Calculated properties

- Ca-Ag compound CaAg₂ [P6/mmm, no. 191]: r²SCAN avg. Bader charge (Ca) 1.40 e, avg. Bader charge (Ag) -0.70 e
- HfSeSi [P4/nmm, no. 129]: r²SCAN density of states at the Fermi level 0.17 per eV per atom